{"compound": "tetragonal TaAu3Zn2", "space_group": "P4/mmm, #123", "method": "MACE-MPA-0 (machine-learned potential)", "elastic modulus C44 [GPa]": 57.33, "highest zone-center phonon frequency of the computed cell [cm⁻¹]": 155.8, "νH": 0.382, "longitudinal wave speed cL in a polycrystal [km s⁻¹]": 3.461, "transverse sound velocity vt of the polycrystalline aggregate [km s⁻¹]": 1.514, "Debye temperature from elastic wave velocities [K]": 199.9}
{"compound": "rhombohedral Cu2SiGeAs2Te2", "space_group": "R3m, #160", "system": "m/n superlattice, m = 1, n = 1", "method": "PET-OMat-S (machine-learned potential)", "elastic modulus C44 [GPa]": 23.05, "νH": 0.361, "longitudinal wave speed cL in a polycrystal [km s⁻¹]": 3.911, "transverse sound velocity vt of the polycrystalline aggregate [km s⁻¹]": 1.823, "Debye temperature from elastic wave velocities [K]": 209.6}